First-principles data

Q: What does DFT-PBEsol give for L11 PtCu (R-3m) (at 9 GPa)?
A: The ab-plane ρ × λ is 6.403 10⁻¹⁶ Ω m² and the bulk resistivity × MFP, c direction is 14.02 10⁻¹⁶ Ω m².

Task: estimate the DFT-PBEsol result for TiHfCO (R3m).
Answer: ab-plane ρ × λ 8.438 10⁻¹⁶ Ω m² and bulk resistivity × MFP, c direction 23.93 10⁻¹⁶ Ω m²